DFT results

## SnGe₅Si₈ (Cm)
DFT (r2SCAN) results
lattice parameter a: 17.26 Å
lattice parameter b: 3.955 Å
c: 9.685 Å

## Cs₂ScCl₅ (P4/mmm), I on the Cl site (I_Cl) (6-fold site), 1 in 20
DFT (r2SCAN) results
lattice parameter a: 7.532 Å
c: 5.213 Å
avg. dopant–NN distance (2 neighbors): 2.871 Å
ΔV_atom/V_atom: 4.226 %

## Sr₃Ru₄Sn₄ (I4̄3m), Pb on the Sn site (Pb_Sn), 25% Pb
DFT (r2SCAN) results
lattice parameter a: 8.153 Å
avg. dopant–NN distance (4 neighbors): 2.752 Å
ΔV_atom/V_atom: 1.277 %

## Y4HfZrO10 (P-1), N substituting for O (site 4 of 5), 1 in 20
DFT (r2SCAN) results
lattice parameter a: 5.502 Å
lattice parameter b: 6.520 Å
c: 7.625 Å
avg. dopant–NN distance (3 neighbors): 2.238 Å
ΔV_atom/V_atom: 0.528 %

## CaNb₃O₆ (Immm), Cl on the O site (Cl_O) (site 3 of 3), 1 in 24
DFT (r2SCAN) results
lattice parameter a: 6.772 Å
lattice parameter b: 7.111 Å
c: 10.36 Å
avg. dopant–NN distance (3 neighbors): 2.443 Å
ΔV_atom/V_atom: 2.611 %

## Na₂Pb₂S₃ (P1̄), In on the Pb site (In_Pb), 1 in 10
DFT (r2SCAN) results
lattice parameter a: 4.289 Å
lattice parameter b: 7.075 Å
c: 7.310 Å
avg. dopant–NN distance (5 neighbors): 2.829 Å
ΔV_atom/V_atom: -0.850 %

## HfSeTe (P3m1), As on the Se site (As_Se) (site 1 of 4), 1 in 16
r²SCAN+D3(BJ) results
lattice parameter a: 3.854 Å
c: 25.77 Å
avg. dopant–NN distance (3 neighbors): 2.652 Å
ΔV_atom/V_atom: -1.194 %

## Na2UO4 (Pbam), N substituting for O (5-fold site), 6.25% N
DFT (PBEsol) results
lattice parameter a: 5.705 Å
lattice parameter b: 9.730 Å
c: 3.498 Å
mean separation between the doped site and its nearest neighbour (NN): 1.868 Å
ΔV_atom/V_atom: 0.161 %

## W (Pm-3n), Sc substituting for W (12-fold site), 1 in 32
DFT (r2SCAN) results
lattice parameter a: 5.064 Å
avg. dopant–NN distance (12 neighbors): 2.866 Å
ΔV_atom/V_atom: 0.567 %

## Cd₂Hg₂Se₃Te (P1), Bi on the Hg site (Bi_Hg) (next to 2 Se and 2 Te), 1 in 8
DFT (r2SCAN) results
lattice parameter a: 4.442 Å
lattice parameter b: 7.793 Å
c: 7.700 Å
avg. dopant–NN distance (4 neighbors): 2.923 Å
ΔV_atom/V_atom: 2.349 %

## Al₂SiO₅ (Pnnm), H on the O site (H_O) (site 4 of 4), 1 in 20
hybrid DFT (HSE06) results
lattice parameter a: 7.879 Å
lattice parameter b: 7.914 Å
c: 5.493 Å
avg. dopant–NN distance (2 neighbors): 1.816 Å
ΔV_atom/V_atom: 0.164 %

## ScTi3 (P63/mmc)
DFT (r2SCAN) results
lattice parameter a: 6.079 Å
c: 4.709 Å

## InAl5As6 (P1)
DFT (r2SCAN) results
lattice parameter a: 5.744 Å
lattice parameter b: 7.033 Å
c: 8.129 Å

## HgZn₂Te₃ (Pm)
DFT (r2SCAN) results
lattice parameter a: 7.684 Å
lattice parameter b: 4.421 Å
c: 10.86 Å

## Ga6Al2As7Sb (Pmm2)
DFT (r2SCAN) results
lattice parameter a: 8.103 Å
lattice parameter b: 8.104 Å
c: 5.725 Å

## theta-TaN (P-6m2), B substituting for N, 1 in 18
DFT (r2SCAN) results
lattice parameter a: 2.949 Å
c: 2.885 Å
avg. dopant–NN distance (6 neighbors): 2.237 Å
ΔV_atom/V_atom: 0.893 %

## FeCoAl2 (P4/mmm), Pt substituting for Co, 1 in 8
DFT (PBEsol) results
lattice parameter a: 4.032 Å
c: 2.837 Å
avg. dopant–NN distance (8 neighbors): 2.538 Å
ΔV_atom/V_atom: 1.512 %

## beta-Si₃N₄, Cd on the Si site (Cd_Si), 1 in 18
DFT (r2SCAN) results
lattice parameter a: 7.657 Å
c: 2.945 Å
avg. dopant–NN distance (4 neighbors): 2.076 Å
ΔV_atom/V_atom: 3.628 %

## D019 WIr₃, Na on the Ir site (Na_Ir), 1 in 18
DFT (r2SCAN) results
lattice parameter a: 5.519 Å
c: 4.407 Å
avg. dopant–NN distance (12 neighbors): 2.762 Å
ΔV_atom/V_atom: 0.560 %

## RhNi₄Cu₁₅ (P4/mmm), Fe on the Ni site (Fe_Ni) (site 2 of 2), 25% Fe
DFT (r2SCAN) results
lattice parameter a: 3.572 Å
c: 17.98 Å
avg. dopant–NN distance (12 neighbors): 2.550 Å
ΔV_atom/V_atom: 1.198 %

## HgGeSe (P3m1), Ga on the Hg site (Ga_Hg), 25% Ga
DFT (PBEsol) results
lattice parameter a: 3.840 Å
c: 5.302 Å
avg. dopant–NN distance (6 neighbors): 2.877 Å
ΔV_atom/V_atom: -3.353 %

## Fe₉CoPt₂ (P4/mmm)
DFT (PBEsol) results
lattice parameter a: 4.019 Å
c: 8.944 Å

## NiAu₇ (Fm3̄m), Pd on the Au site (Pd_Au) (next to 10 Au and 2 Ni), 1 in 28
DFT (r2SCAN) results
lattice parameter a: 8.102 Å
avg. dopant–NN distance (12 neighbors): 2.844 Å
ΔV_atom/V_atom: -0.563 %

## Sr₂SnO₄ (P4₂/ncm), Se on the O site (Se_O) (site 1 of 3), 1 in 16
DFT (r2SCAN) results
lattice parameter a: 6.048 Å
c: 12.24 Å
avg. dopant–NN distance (2 neighbors): 2.491 Å
ΔV_atom/V_atom: 7.423 %

## 1T-SnS₂, Bi on the Sn site (Bi_Sn), 1 in 9
r²SCAN+D3(BJ) results
lattice parameter a: 3.684 Å
c: 5.939 Å
avg. dopant–NN distance (6 neighbors): 2.702 Å
ΔV_atom/V_atom: 1.433 %

## Mg₅VO₆ (C2/m)
DFT (r2SCAN) results
lattice parameter a: 5.176 Å
lattice parameter b: 8.968 Å
c: 5.174 Å
theoretical density: 3.937 g/cc
mean nearest-neighbour (NN) spacing: 2.091 Å
conventional unit cell angle β: 109.5 deg

## Cs₂MnZnF₆ (Fm3̄m), In on the Zn site (In_Zn), 1 in 4
DFT (r2SCAN) results
lattice parameter a: 8.642 Å
avg. dopant–NN distance (6 neighbors): 2.306 Å
ΔV_atom/V_atom: 3.795 %

## Be₃ZnS₂Se₂ (Cmm2), As on the S site (As_S), 1 in 8
DFT (r2SCAN) results
lattice parameter a: 7.323 Å
lattice parameter b: 7.342 Å
c: 5.133 Å
avg. dopant–NN distance (4 neighbors): 2.295 Å
ΔV_atom/V_atom: 1.116 %

## KSr₂InBr₆ (R3), Te on the Br site (Te_Br) (site 1 of 2), 1 in 18
hybrid DFT (HSE06) results
lattice parameter a: 8.128 Å
c: 20.95 Å
avg. dopant–NN distance (4 neighbors): 3.228 Å
ΔV_atom/V_atom: 0.215 %

## B11 TiAu, Bi on the Ti site (Bi_Ti), 1 in 16
DFT (r2SCAN) results
lattice parameter a: 3.343 Å
c: 6.131 Å
avg. dopant–NN distance (14 neighbors): 3.065 Å
ΔV_atom/V_atom: 1.803 %

## beta-LiPb (Pm-3m), Ag substituting for Pb, 1 in 16
DFT (r2SCAN) results
lattice parameter a: 3.515 Å
avg. dopant–NN distance (8 neighbors): 2.957 Å
ΔV_atom/V_atom: -2.224 %

## kotulskite (PdTe) (P6₃/mmc), Ru on the Pd site (Ru_Pd), 1 in 16
DFT (r2SCAN) results
lattice parameter a: 4.167 Å
c: 5.747 Å
avg. dopant–NN distance (8 neighbors): 2.766 Å
ΔV_atom/V_atom: -0.587 %